Relaxed structures from a DFT study of AlCl3 adsorbed on Al/Ni-terminated NiAl(110) precovered with 2.4 dmap per nm²

They can include metastable forms and reference structures, such as a clean host or a free molecule. Learned potentials proposed many of the starting structures, and made any amorphous part.

A slab (Al57C20Cl3H48N4Ni56O4), relaxed in rev-vdW-DF2 with the first 56 atoms held:
192
Lattice="14.112 0 0 -4.704 11.6418 0 0 0 27.5" pbc="T T F"
Ni 0 0 6
Ni 7.056 0 6
Al 4.704 0.832 6
Al 11.76 0.832 6
Ni 2.352 1.663 6
Ni 9.408 1.663 6
Al 0 2.495 6
Al 7.056 2.495 6
Ni 4.704 3.326 6
Ni 11.76 3.326 6
Al 2.352 4.158 6
Al 9.408 4.158 6
Ni 0 4.989 6
Ni 7.056 4.989 6
Al -2.352 5.821 6
Al 4.704 5.821 6
Ni 2.352 6.652 6
Ni 9.408 6.652 6
Al 0 7.484 6
Al 7.056 7.484 6
Ni -2.352 8.316 6
Ni 4.704 8.316 6
Al 2.352 9.147 6
Al 9.408 9.147 6
Ni 0 9.979 6
Ni 7.056 9.979 6
Al -2.352 10.81 6
Al 4.704 10.81 6
Ni 3.528 0 8.037
Ni 10.584 0 8.037
Al 1.176 0.832 8.037
Al 8.232 0.832 8.037
Ni 5.88 1.663 8.037
Ni 12.936 1.663 8.037
Al 3.528 2.495 8.037
Al 10.584 2.495 8.037
Ni 1.176 3.326 8.037
Ni 8.232 3.326 8.037
Al -1.176 4.158 8.037
Al 5.88 4.158 8.037
Ni 3.528 4.989 8.037
Ni 10.584 4.989 8.037
Al 1.176 5.821 8.037
Al 8.232 5.821 8.037
Ni -1.176 6.652 8.037
Ni 5.88 6.652 8.037
Al 3.528 7.484 8.037
Al 10.584 7.484 8.037
Ni 1.176 8.316 8.037
Ni 8.232 8.316 8.037
Al -1.176 9.147 8.037
Al 5.88 9.147 8.037
Ni -3.528 9.979 8.037
Ni 3.528 9.979 8.037
Al 1.176 10.81 8.037
Al 8.232 10.81 8.037
Ni 7.029 0.007 10.035
Al 11.732 0.819 10.046
Al 4.711 0.86 10.017
Ni 4.695 3.337 10.038
Al 2.367 4.174 10.01
Al 4.718 5.824 10.049
Ni 2.376 6.651 9.985
Al 0.009 7.499 10.037
Ni -2.345 8.333 10.015
Al 2.359 9.158 10.039
Al -2.332 10.831 10.046
Al 4.672 10.803 10.031
Ni 9.406 11.619 10.007
Ni 2.349 1.692 10.116
Ni 9.372 1.683 10.07
Al 0.004 2.5 10.062
Al 7.024 2.483 10.078
Ni 11.769 3.336 10.133
Al 9.407 4.158 10.065
Ni -0.027 4.994 10.067
Ni 7.063 4.957 10.061
Al -2.347 5.834 10.061
Ni 9.401 6.658 10.068
Al 7.052 7.472 10.068
Ni 4.731 8.33 10.058
Al 9.383 9.135 10.063
Ni 7.027 9.956 10.135
Ni 0.022 9.992 10.167
Ni 3.58 0.132 11.875
Ni 12.915 1.654 11.921
Ni 1.249 3.412 11.886
Ni 3.513 4.957 11.948
Ni 1.237 8.281 11.919
Ni -3.496 9.98 11.906
Ni 5.777 11.603 11.91
Ni 5.721 1.673 12.02
Ni 8.205 3.314 12.031
Ni 10.615 4.995 11.956
Ni -1.131 6.703 11.953
Ni 5.866 6.682 11.983
Ni 8.258 8.181 11.995
Ni 3.486 10 11.979
Al 1.212 5.848 12.128
Al 3.53 7.468 12.109
Al 1.126 0.811 12.207
Al 8.139 0.828 12.173
Al 10.564 2.46 12.235
Al 5.862 4.166 12.157
Al 8.224 5.77 12.22
Al 10.647 7.476 12.159
Al 8.229 10.851 12.17
Al -1.158 9.194 12.293
Al 1.148 10.811 12.401
Al -1.119 4.187 12.491
Al 5.773 9.154 12.674
Al 3.451 2.6 12.861
O 7.584 9.595 13.467
O 2.129 1.362 13.695
O -0.078 10 13.714
O -0.787 4.065 14.236
Al 8.546 3.269 14.347
Cl 10.674 2.435 14.63
H -0.391 6.667 14.627
H 2.898 5.255 14.767
N 5.378 9.079 14.848
H 9.955 9.478 14.756
H -0.289 1.643 14.919
H 4.656 4.973 14.877
H 4.574 7.136 14.911
H 9.228 7.86 14.934
H 3.356 8.456 14.855
C 7.8 9.489 14.907
H 5.712 11.191 14.9
N 3.47 3.234 14.998
H 11.77 5.194 15.028
H -1.932 8.506 14.958
H 0.558 8.527 15.023
H 4.019 10.687 14.962
C 1.851 1.408 15.114
H 1.379 3.491 15.07
H 6.827 7.584 15.109
C 0.009 9.485 15.079
H -4.438 11.594 15.127
H 4.551 1.429 15.328
H 5.516 2.905 15.335
C 3.677 4.667 15.271
C -1.325 4.842 15.301
C 4.322 8.141 15.275
C 9.155 8.911 15.254
C 5.028 10.44 15.316
H 7.716 10.517 15.304
C 0.431 0.992 15.437
Cl 8.324 5.171 15.435
C 6.664 8.629 15.423
H 1.48 11.051 15.372
C 2.145 2.836 15.522
C -0.425 6.045 15.535
H -1.977 10.218 15.453
H 2.559 0.714 15.604
C 4.559 2.479 15.645
C -1.42 9.274 15.559
Cl 7.705 1.784 15.727
H 0.602 5.713 15.767
C 0.808 10.432 15.988
H 12.721 2.934 16.299
H 9.311 8.958 16.344
H 3.648 4.853 16.362
H -0.791 6.649 16.377
H 4.235 8.136 16.376
H 5.054 10.481 16.42
H 0.261 1.059 16.524
H 6.627 8.66 16.529
H 0.101 11.136 16.495
H 2.121 2.953 16.624
C -1.467 3.989 16.585
H -1.459 8.97 16.614
H 4.484 2.537 16.747
H 11.171 6.238 16.959
N 1.638 9.733 16.976
H 2.943 11.377 17.186
H -0.611 4.202 17.279
N 11.369 4.166 17.262
H 0.455 8.003 17.25
H 11.231 2.155 17.828
C 11.159 5.504 17.778
C 0.902 8.816 17.833
C 2.351 10.696 17.806
C 11.162 3.156 18.281
H 10.169 5.559 18.255
H 0.097 9.323 18.416
H 1.657 11.316 18.421
H -2.182 5.802 18.531
H 3.023 10.16 18.493
H 1.601 8.365 18.552
H 10.157 3.267 18.714
H 11.907 3.216 19.111

A slab (Al57C20Cl3H48N4Ni56O4), relaxed in rev-vdW-DF2 with the first 56 atoms held:
192
Lattice="14.112 0 0 -4.704 11.6418 0 0 0 27.5" pbc="T T F"
Ni 0 0 6
Ni 7.056 0 6
Al 4.704 0.832 6
Al 11.76 0.832 6
Ni 2.352 1.663 6
Ni 9.408 1.663 6
Al 0 2.495 6
Al 7.056 2.495 6
Ni 4.704 3.326 6
Ni 11.76 3.326 6
Al 2.352 4.158 6
Al 9.408 4.158 6
Ni 0 4.989 6
Ni 7.056 4.989 6
Al -2.352 5.821 6
Al 4.704 5.821 6
Ni 2.352 6.652 6
Ni 9.408 6.652 6
Al 0 7.484 6
Al 7.056 7.484 6
Ni -2.352 8.316 6
Ni 4.704 8.316 6
Al 2.352 9.147 6
Al 9.408 9.147 6
Ni 0 9.979 6
Ni 7.056 9.979 6
Al -2.352 10.81 6
Al 4.704 10.81 6
Ni 3.528 0 8.037
Ni 10.584 0 8.037
Al 1.176 0.832 8.037
Al 8.232 0.832 8.037
Ni 5.88 1.663 8.037
Ni 12.936 1.663 8.037
Al 3.528 2.495 8.037
Al 10.584 2.495 8.037
Ni 1.176 3.326 8.037
Ni 8.232 3.326 8.037
Al -1.176 4.158 8.037
Al 5.88 4.158 8.037
Ni 3.528 4.989 8.037
Ni 10.584 4.989 8.037
Al 1.176 5.821 8.037
Al 8.232 5.821 8.037
Ni -1.176 6.652 8.037
Ni 5.88 6.652 8.037
Al 3.528 7.484 8.037
Al 10.584 7.484 8.037
Ni 1.176 8.316 8.037
Ni 8.232 8.316 8.037
Al -1.176 9.147 8.037
Al 5.88 9.147 8.037
Ni -3.528 9.979 8.037
Ni 3.528 9.979 8.037
Al 1.176 10.81 8.037
Al 8.232 10.81 8.037
Al 4.701 0.819 10.021
Al 11.769 0.859 10.031
Ni 2.35 1.676 9.974
Al -0.009 2.506 10.011
Ni 4.683 3.344 10.036
Ni -0.024 4.981 10.049
Al -0.009 7.472 10.039
Ni 0.022 9.973 10.035
Ni 7.099 10.001 10.038
Al -2.335 10.82 10.015
Al 4.7 10.822 10.045
Ni 9.407 1.691 10.088
Al 7.048 2.494 10.054
Ni 11.75 3.349 10.082
Al 2.355 4.18 10.088
Al 9.397 4.164 10.067
Ni 7.037 4.995 10.07
Al 11.761 5.804 10.055
Ni 2.369 6.653 10.072
Ni 9.423 6.673 10.105
Al 7.04 7.488 10.084
Ni -2.389 8.299 10.074
Ni 4.683 8.293 10.146
Al 2.347 9.159 10.051
Al 9.419 9.151 10.052
Ni 2.334 11.64 10.138
Ni 9.393 11.627 10.067
Al 4.676 5.816 10.154
Ni 10.635 0.055 11.921
Ni 5.789 1.63 11.925
Ni 12.939 1.768 11.929
Ni 1.081 3.328 11.934
Ni 3.534 9.954 11.937
Ni -3.448 10.087 11.916
Ni -1.149 11.627 11.948
Ni 8.21 3.337 12.05
Ni 10.624 4.969 11.993
Ni -1.197 6.605 11.981
Ni 1.177 8.327 11.956
Ni 8.199 8.404 11.967
Al 1.2 0.896 12.066
Al 3.478 2.425 12.07
Al 5.884 4.107 12.116
Al 1.122 5.833 12.097
Al 8.232 5.795 12.145
Ni 5.939 6.62 12.068
Al -1.152 9.118 12.059
Al 5.922 9.232 12.097
Al 8.215 0.867 12.212
Ni 3.433 4.864 12.197
Al 10.579 2.488 12.319
Al 10.641 7.398 12.271
Al 3.475 7.512 12.259
Al 8.284 10.967 12.356
Al 1.082 10.768 12.66
Al -1.17 4.167 12.828
O 9.762 8.548 13.428
O 4.687 7.383 13.644
O 2.763 11.335 13.553
Al 8.368 3.564 14.385
N 3.357 4.802 14.543
H -3.271 10.792 14.536
N 8.722 10.993 14.542
H 11.479 0.115 14.643
H 2.47 2.885 14.582
O -0.899 3.982 14.565
H 7.346 9.455 14.619
H 0.813 0.814 14.733
H 12.756 1.352 14.739
H 4.272 2.893 14.676
H 1.261 4.815 14.746
H 5.444 4.992 14.719
H 2.003 6.439 14.713
H 0.073 8.398 14.74
H -1.311 9.518 14.674
H 8.633 7.605 14.847
C 9.267 8.5 14.782
H 4.525 9.729 14.764
N 0.573 10.448 14.831
H 3.724 0.219 14.883
Cl 10.155 2.318 14.925
H -1.353 6.547 14.891
C 3.351 3.397 14.998
C 4.625 6.953 15.01
C 2.935 11.149 14.994
C -4.051 11.401 15.01
C 12.463 0.343 15.061
H 5.347 0.909 15.129
C 2.127 5.408 15.074
C 4.537 5.445 15.15
H 2.175 9.145 15.066
C -0.333 9.335 15.143
C 8.33 9.67 15.068
H 5.063 11.397 15.118
H 6.757 6.99 15.322
C 4.31 10.639 15.342
C 4.7 0.057 15.365
C 1.885 10.148 15.426
H 7.466 0.491 15.458
Cl 8.96 5.354 15.515
H 3.727 7.423 15.457
H 10.96 7.423 15.513
Cl 6.83 2.841 15.799
H 11.647 4.447 15.825
C -1.368 4.569 15.769
C -1.054 6.063 15.834
C 5.853 7.418 15.777
C 10.383 8.309 15.792
H 5.922 8.51 15.782
H -3.054 9.167 15.876
H 0.019 6.246 15.988
H 3.304 3.357 16.107
H -3.998 11.317 16.111
H 12.431 0.318 16.164
H 4.548 5.212 16.235
H 2.152 5.416 16.184
H -0.472 9.248 16.238
H 8.189 9.739 16.166
H 4.361 10.411 16.42
H 1.819 10.121 16.532
H -0.127 11.627 16.463
H 0.323 3.642 16.688
H -1.592 6.529 16.673
H 5.806 7.072 16.821
H 9.943 8.114 16.783
C -0.715 3.874 16.977
N 12.759 2.638 17.414
H 10.824 3.479 17.483
H 0.468 1.631 17.702
H -0.662 4.598 17.829
C 11.508 2.896 18.113
C -0.456 1.864 18.253
H 11.012 1.943 18.353
H 13.175 0.917 18.546
H 11.673 3.454 19.065
H -0.171 2.4 19.19

A slab (Al57C20Cl3H48N4Ni56O4), relaxed in rev-vdW-DF2 with the first 56 atoms held:
192
Lattice="14.112 0 0 -4.704 11.6418 0 0 0 27.5" pbc="T T F"
Ni 0 0 6
Ni 7.056 0 6
Al 4.704 0.832 6
Al 11.76 0.832 6
Ni 2.352 1.663 6
Ni 9.408 1.663 6
Al 0 2.495 6
Al 7.056 2.495 6
Ni 4.704 3.326 6
Ni 11.76 3.326 6
Al 2.352 4.158 6
Al 9.408 4.158 6
Ni 0 4.989 6
Ni 7.056 4.989 6
Al -2.352 5.821 6
Al 4.704 5.821 6
Ni 2.352 6.652 6
Ni 9.408 6.652 6
Al 0 7.484 6
Al 7.056 7.484 6
Ni -2.352 8.316 6
Ni 4.704 8.316 6
Al 2.352 9.147 6
Al 9.408 9.147 6
Ni 0 9.979 6
Ni 7.056 9.979 6
Al -2.352 10.81 6
Al 4.704 10.81 6
Ni 3.528 0 8.037
Ni 10.584 0 8.037
Al 1.176 0.832 8.037
Al 8.232 0.832 8.037
Ni 5.88 1.663 8.037
Ni 12.936 1.663 8.037
Al 3.528 2.495 8.037
Al 10.584 2.495 8.037
Ni 1.176 3.326 8.037
Ni 8.232 3.326 8.037
Al -1.176 4.158 8.037
Al 5.88 4.158 8.037
Ni 3.528 4.989 8.037
Ni 10.584 4.989 8.037
Al 1.176 5.821 8.037
Al 8.232 5.821 8.037
Ni -1.176 6.652 8.037
Ni 5.88 6.652 8.037
Al 3.528 7.484 8.037
Al 10.584 7.484 8.037
Ni 1.176 8.316 8.037
Ni 8.232 8.316 8.037
Al -1.176 9.147 8.037
Al 5.88 9.147 8.037
Ni -3.528 9.979 8.037
Ni 3.528 9.979 8.037
Al 1.176 10.81 8.037
Al 8.232 10.81 8.037
Al 4.696 0.821 10.023
Al 11.747 0.841 10.046
Ni 2.356 1.683 9.984
Al -0.008 2.505 10.029
Al 7.038 2.484 10.046
Ni 4.689 3.334 10.018
Ni 11.762 3.338 10.043
Al -2.343 5.813 10.041
Al -0.004 7.487 10.043
Al 2.345 9.158 10.021
Ni 0.015 9.981 10.03
Al -2.327 10.837 9.993
Al 4.707 10.814 10.047
Ni 9.381 1.671 10.058
Al 9.399 4.148 10.079
Al 2.365 4.183 10.075
Ni -0.02 4.98 10.057
Ni 7.052 4.998 10.107
Al 4.681 5.808 10.107
Ni 2.364 6.658 10.054
Al 7.073 7.498 10.122
Ni -2.382 8.317 10.051
Ni 4.727 8.293 10.099
Al 9.412 9.141 10.059
Ni 7.092 9.987 10.097
Ni 9.38 11.629 10.059
Ni 7.034 0.003 10.156
Ni 9.414 6.655 10.182
Ni 5.772 1.623 11.925
Ni 12.916 1.737 11.926
Ni 1.136 3.35 11.925
Ni 3.484 9.978 11.886
Ni -3.444 10.117 11.868
Ni 3.545 0 11.953
Ni 10.586 0.013 11.966
Ni 8.205 3.219 12.038
Ni 10.673 4.97 11.961
Ni 5.928 6.534 12.008
Ni -1.172 6.617 11.968
Ni 1.193 8.383 11.962
Al 1.196 0.903 12.073
Al 3.485 2.473 12.106
Al 5.865 4.077 12.122
Ni 3.427 4.997 12.147
Al 1.128 5.866 12.087
Ni 8.239 8.494 12.053
Al -1.163 9.134 12.068
Al 10.575 2.488 12.193
Al 8.25 5.725 12.237
Al 10.683 7.427 12.237
Al 3.49 7.542 12.162
Al 5.859 9.169 12.203
Al 8.217 0.807 12.32
Al 8.262 10.959 12.422
Al -1.154 4.17 12.742
Al 1.059 10.78 12.757
O 4.863 7.668 13.487
O 9.625 8.116 13.557
O 2.544 11.573 13.742
H -3.372 9.682 14.308
Al 8.152 3.432 14.361
O -0.597 4.009 14.417
H 2.282 3.401 14.636
N 3.245 5.271 14.583
N 8.568 11.045 14.612
H 0.045 1.319 14.653
H 4.076 3.33 14.745
H 5.339 5.355 14.744
Cl 8.402 5.679 14.702
H 1.956 6.968 14.678
C 9.993 8.947 14.675
H -1.406 9.457 14.736
H -3.491 11.609 14.72
H 11.837 0.946 14.789
H 1.147 5.383 14.812
H 0.031 8.41 14.838
H 6.481 10.939 14.788
H 3.478 0.165 14.856
C 4.642 7.375 14.899
H 7.89 9.088 14.944
H 4.389 10.132 14.93
N 0.412 10.492 14.921
C 0.232 0.317 15.068
C 3.179 3.877 15.058
C 4.463 5.887 15.142
C 2.044 5.955 15.097
H 5.036 0.964 15.162
H 3.723 7.921 15.176
C -0.432 9.329 15.225
C 8.773 9.691 15.189
C 2.687 11.393 15.177
C 7.298 11.568 15.155
H 2.099 9.328 15.255
C 4.435 0.075 15.39
H 9.475 0.189 15.354
H 11.37 5.262 15.356
H -2.664 7.511 15.368
H 6.711 7.338 15.528
C 4.092 10.996 15.54
Cl 9.756 2.651 15.633
H 5.943 8.956 15.593
C 1.711 10.309 15.582
H 7.13 0.708 15.656
H 12.24 2.963 15.661
Cl 6.452 3.095 15.73
C -1.177 3.819 15.7
C 5.787 7.884 15.753
C 10.616 8.1 15.772
H 0.791 3.084 16.144
C -1.945 5.074 16.088
H -1.251 5.932 16.087
H 0.212 0.386 16.17
H 3.128 3.852 16.167
H 4.462 5.733 16.243
H 2.081 6.018 16.206
H 9.882 7.402 16.2
H -0.59 9.245 16.317
H 8.824 9.798 16.29
H 7.324 11.572 16.26
H 4.259 0.022 16.483
H -3.115 8.749 16.577
H 4.156 10.734 16.61
C -0.072 3.453 16.715
H 1.597 10.291 16.684
H 5.55 7.737 16.818
H 11.707 4.998 17.085
H 0.268 4.371 17.259
N -0.437 2.399 17.662
H 1.549 1.729 17.828
H 11.637 2.896 17.89
C 0.715 2.045 18.476
C 12.535 2.739 18.502
H 0.459 1.213 19.148
H 1.077 2.895 19.101
H -1.399 3.657 19.11
H 12.333 1.908 19.193

A slab (Al57C20Cl3H48N4Ni56O4), relaxed in rev-vdW-DF2 with the first 56 atoms held:
192
Lattice="14.112 0 0 -4.704 11.6418 0 0 0 27.5" pbc="T T F"
Ni 0 0 6
Ni 7.056 0 6
Al 4.704 0.832 6
Al 11.76 0.832 6
Ni 2.352 1.663 6
Ni 9.408 1.663 6
Al 0 2.495 6
Al 7.056 2.495 6
Ni 4.704 3.326 6
Ni 11.76 3.326 6
Al 2.352 4.158 6
Al 9.408 4.158 6
Ni 0 4.989 6
Ni 7.056 4.989 6
Al -2.352 5.821 6
Al 4.704 5.821 6
Ni 2.352 6.652 6
Ni 9.408 6.652 6
Al 0 7.484 6
Al 7.056 7.484 6
Ni -2.352 8.316 6
Ni 4.704 8.316 6
Al 2.352 9.147 6
Al 9.408 9.147 6
Ni 0 9.979 6
Ni 7.056 9.979 6
Al -2.352 10.81 6
Al 4.704 10.81 6
Ni 3.528 0 8.037
Ni 10.584 0 8.037
Al 1.176 0.832 8.037
Al 8.232 0.832 8.037
Ni 5.88 1.663 8.037
Ni 12.936 1.663 8.037
Al 3.528 2.495 8.037
Al 10.584 2.495 8.037
Ni 1.176 3.326 8.037
Ni 8.232 3.326 8.037
Al -1.176 4.158 8.037
Al 5.88 4.158 8.037
Ni 3.528 4.989 8.037
Ni 10.584 4.989 8.037
Al 1.176 5.821 8.037
Al 8.232 5.821 8.037
Ni -1.176 6.652 8.037
Ni 5.88 6.652 8.037
Al 3.528 7.484 8.037
Al 10.584 7.484 8.037
Ni 1.176 8.316 8.037
Ni 8.232 8.316 8.037
Al -1.176 9.147 8.037
Al 5.88 9.147 8.037
Ni -3.528 9.979 8.037
Ni 3.528 9.979 8.037
Al 1.176 10.81 8.037
Al 8.232 10.81 8.037
Al 11.789 0.847 10.007
Ni 9.417 1.644 10.03
Al 0.016 2.495 10.047
Al 7.06 2.498 10.035
Ni 11.768 3.328 10.023
Al 9.409 4.16 10.049
Ni 0.001 5 10.049
Al 4.688 5.806 10.024
Al 11.739 5.806 10.017
Al 7.071 7.479 10.049
Al 9.408 9.153 10.041
Ni 7.043 9.982 10.04
Al -2.362 10.818 10.048
Ni 0.024 0.013 10.071
Ni 7.109 0.003 10.06
Al 4.714 0.832 10.051
Ni 2.362 1.667 10.11
Ni 4.68 3.305 10.075
Al 2.338 4.15 10.057
Ni 2.294 6.645 10.056
Ni 9.415 6.66 10.059
Al -0.016 7.484 10.082
Ni -2.349 8.311 10.055
Ni 4.707 8.343 10.09
Al 2.348 9.149 10.078
Ni -0.023 9.958 10.109
Al 4.711 10.807 10.086
Ni 7.063 4.994 10.151
Ni 3.498 0.016 11.94
Ni 10.665 0.104 11.902
Ni 5.912 1.715 11.949
Ni 8.276 3.25 11.923
Ni 3.522 4.931 11.943
Ni -1.251 6.556 11.919
Ni 5.824 6.685 11.886
Ni 12.962 1.665 11.95
Ni 1.178 3.3 11.971
Ni 10.576 4.987 11.973
Ni 1.212 8.244 12.003
Ni 8.256 8.307 11.972
Ni -3.533 9.987 11.966
Ni 3.496 10.026 12.021
Al -1.171 4.121 12.149
Al 3.501 7.402 12.082
Al 8.223 10.793 12.115
Al 1.173 10.883 12.093
Al 10.611 2.521 12.15
Al 10.59 7.485 12.164
Al 5.943 9.116 12.228
Al 5.905 4.172 12.263
Al 8.249 5.828 12.319
Al -1.228 9.171 12.25
Al 8.239 0.847 12.427
Al 1.156 5.772 12.427
Al 1.152 0.819 12.489
Al 3.548 2.474 12.572
O 7.012 5.088 13.627
O 0.021 8.93 13.606
O 4.781 9.409 13.636
H 5.709 11.12 14.314
O 3.575 2.534 14.36
H 9.967 10.233 14.618
H 12.945 0.148 14.665
N 8.214 0.669 14.713
N 1.087 6.028 14.674
C 5.056 10.312 14.714
H 6.111 0.402 14.797
N 0.891 0.653 14.793
H 13.275 1.887 14.811
H 6.644 2.088 14.8
H 2.421 4.369 14.788
H 3.185 5.962 14.773
H 2.014 7.911 14.773
H 9.013 2.593 14.883
H -0.005 4.245 14.926
H -0.999 5.71 14.858
C -0.074 8.336 14.906
H 2.918 10.301 14.855
H -2.46 10.673 14.875
H 10.226 1.31 15.007
H -1.023 7.768 14.962
H 3.562 0.6 15.075
H 5.018 4.178 15.14
H 9.689 4.4 15.101
C 7.025 5.017 15.067
H 8.955 8.495 15.135
C 13.589 0.891 15.156
C 6.879 1.086 15.184
C -0.059 5.295 15.246
C 2.33 5.396 15.162
H 11.02 5.591 15.176
N 9.109 6.418 15.198
C 1.114 7.423 15.189
H 10.623 7.874 15.161
C -3.485 10.911 15.174
C 3.751 10.931 15.209
C 9.205 1.594 15.294
H 7.169 7.121 15.321
C 3.219 1.617 15.361
H 1.322 2.614 15.397
H 7.557 4.09 15.353
H 5.12 5.94 15.412
H 6.751 9.185 15.416
C 9.998 5.37 15.506
C 1.7 1.601 15.598
C 5.61 4.976 15.612
C 7.734 6.232 15.639
C 9.612 7.731 15.572
H -0.791 10.222 15.718
C 5.806 9.58 15.816
C -0.077 9.432 15.973
H 0.92 9.894 16.054
H 5.21 8.738 16.205
H 13.467 0.813 16.253
H 6.858 1.083 16.291
H -0.043 5.349 16.35
H 2.35 5.405 16.27
H 1.241 7.354 16.288
H -3.613 10.768 16.266
H 3.721 10.957 16.317
H 9.123 1.614 16.398
H 4.959 2.168 16.547
H 1.493 1.373 16.664
C 3.885 2.009 16.685
H 5.624 4.804 16.7
H 10.028 5.212 16.67
H 9.65 7.857 16.676
H 6.041 10.262 16.65
H 7.688 6.178 16.752
H -0.348 9.016 16.956
H 3.452 2.947 17.069
H 3.739 1.225 17.446
Cl 12.004 3.081 17.49
Al 11.018 4.785 18.248
Cl -1.952 6.547 18.457
Cl 9.348 4.495 19.493

A slab (Al57C20Cl3H48N4Ni56O4), relaxed in rev-vdW-DF2 with the first 56 atoms held:
192
Lattice="14.112 0 0 -4.704 11.6418 0 0 0 27.5" pbc="T T F"
Ni 0 0 6
Ni 7.056 0 6
Al 4.704 0.832 6
Al 11.76 0.832 6
Ni 2.352 1.663 6
Ni 9.408 1.663 6
Al 0 2.495 6
Al 7.056 2.495 6
Ni 4.704 3.326 6
Ni 11.76 3.326 6
Al 2.352 4.158 6
Al 9.408 4.158 6
Ni 0 4.989 6
Ni 7.056 4.989 6
Al -2.352 5.821 6
Al 4.704 5.821 6
Ni 2.352 6.652 6
Ni 9.408 6.652 6
Al 0 7.484 6
Al 7.056 7.484 6
Ni -2.352 8.316 6
Ni 4.704 8.316 6
Al 2.352 9.147 6
Al 9.408 9.147 6
Ni 0 9.979 6
Ni 7.056 9.979 6
Al -2.352 10.81 6
Al 4.704 10.81 6
Ni 3.528 0 8.037
Ni 10.584 0 8.037
Al 1.176 0.832 8.037
Al 8.232 0.832 8.037
Ni 5.88 1.663 8.037
Ni 12.936 1.663 8.037
Al 3.528 2.495 8.037
Al 10.584 2.495 8.037
Ni 1.176 3.326 8.037
Ni 8.232 3.326 8.037
Al -1.176 4.158 8.037
Al 5.88 4.158 8.037
Ni 3.528 4.989 8.037
Ni 10.584 4.989 8.037
Al 1.176 5.821 8.037
Al 8.232 5.821 8.037
Ni -1.176 6.652 8.037
Ni 5.88 6.652 8.037
Al 3.528 7.484 8.037
Al 10.584 7.484 8.037
Ni 1.176 8.316 8.037
Ni 8.232 8.316 8.037
Al -1.176 9.147 8.037
Al 5.88 9.147 8.037
Ni -3.528 9.979 8.037
Ni 3.528 9.979 8.037
Al 1.176 10.81 8.037
Al 8.232 10.81 8.037
Al 4.723 0.835 10.042
Al 11.758 0.825 10.036
Ni 9.427 1.652 10.038
Ni 4.704 3.327 10.046
Al 4.694 5.812 10.043
Al 11.749 5.795 10.048
Al 0.008 7.49 10.049
Al 9.414 9.134 10.039
Ni 7.076 9.98 10.005
Al -2.343 10.807 10.05
Al 4.707 10.808 10.021
Ni -4.695 11.633 10.008
Ni 2.34 11.635 10.048
Ni 2.374 1.672 10.129
Al 0.014 2.498 10.055
Al 7.052 2.484 10.059
Ni 11.745 3.308 10.142
Al 9.407 4.144 10.056
Al 2.353 4.161 10.06
Ni 0.012 5.003 10.06
Ni 9.402 6.632 10.061
Ni 2.335 6.662 10.062
Al 7.063 7.476 10.059
Ni -2.332 8.316 10.067
Ni 4.676 8.312 10.068
Al 2.359 9.157 10.054
Ni 0.029 9.966 10.075
Ni 7.04 4.973 10.155
Ni 12.945 1.61 11.911
Ni 8.311 3.234 11.938
Ni -1.188 6.639 11.906
Ni 5.794 6.707 11.925
Ni 3.559 10.019 11.94
Ni -1.095 11.596 11.911
Ni 5.886 11.596 11.936
Ni 5.861 1.64 11.998
Ni 1.136 3.428 11.981
Ni 3.527 4.99 11.968
Ni 10.482 5.051 11.99
Ni 1.202 8.344 11.986
Ni 8.256 8.335 11.973
Ni -3.529 9.974 11.952
Al 8.225 0.816 12.141
Al 10.568 7.495 12.133
Al 5.914 9.162 12.094
Al 1.18 0.793 12.189
Al -1.18 4.15 12.211
Al 8.255 10.817 12.158
Al 3.546 2.488 12.268
Al 5.881 4.131 12.27
Al 8.198 5.844 12.252
Al 1.171 5.882 12.333
Al 3.501 7.497 12.273
Al -1.167 9.143 12.275
Al 10.608 2.341 12.533
Al 1.19 10.813 12.547
O 2.075 1.909 13.49
O 11.455 3.844 13.479
O 6.938 5.218 13.564
O 1.272 10.4 14.449
Al 1.302 8.512 14.462
Cl -1.28 8.7 14.619
H 5.258 1.335 14.741
Cl 3.706 8.369 14.656
H 5.762 11.238 14.737
H 12.119 0.25 14.949
H 8.613 0.971 14.948
C 1.714 2.078 14.894
H 0.648 2.372 14.889
C 11.223 4.046 14.9
H 2.523 4.086 14.89
H -2.043 6.04 14.895
H -2.729 11.568 14.891
N 10.571 1.682 14.954
H 10.164 4.348 14.985
C 6.987 5.255 15.013
Cl 1.141 6.277 15.034
H 6.679 9.205 14.98
H 8.728 2.733 15.1
N 7.981 7.571 15.111
H 8.413 9.626 15.06
H 5.843 3.434 15.155
H 5.957 7.111 15.16
C 11.073 0.341 15.272
H 7.947 4.792 15.31
H 4.875 4.926 15.316
H 10.041 7.904 15.289
C 9.187 1.785 15.415
H 12.48 2.392 15.394
H 9.559 6.204 15.354
C 7.641 8.943 15.444
H 3.622 2.834 15.532
C 2.577 3.17 15.491
H -0.939 4.775 15.468
C -1.986 5.108 15.474
C 6.906 6.686 15.523
C 1.849 0.733 15.633
C 5.7 0.893 15.648
C 11.434 2.699 15.559
C 5.833 4.448 15.575
C 0.786 11.04 15.648
H 6.765 1.153 15.666
C 9.273 7.214 15.668
H -0.297 10.833 15.72
H 2.778 0.749 16.256
H -3.613 9.984 16.255
H 11.014 0.153 16.365
N 0.692 0.394 16.462
H 5.218 1.333 16.536
H 9.125 1.685 16.52
H 2.255 3.407 16.517
H 11.836 5.326 16.515
H 7.549 9.089 16.547
H 6.84 6.64 16.641
H 11.265 2.77 16.656
H 5.907 4.373 16.672
H 2.603 10.546 16.659
H 9.276 7.253 16.784
N 1.297 8.901 16.75
C 1.525 10.365 16.794
H -0.798 9.187 17.034
C -3.809 10.718 17.048
H 0.233 2.362 17.082
H 3.345 8.453 17.102
H -0.225 7.514 17.233
H 2.21 7.118 17.423
C 0.016 8.568 17.422
C 0.444 1.372 17.51
C 2.361 8.202 17.51
H 9.407 10.412 17.607
H -2.94 10.704 17.751
H 1.216 10.779 17.774
H 13.678 1.062 18.096
H 1.309 1.474 18.208
H 0.116 8.737 18.51
H 2.314 8.497 18.574
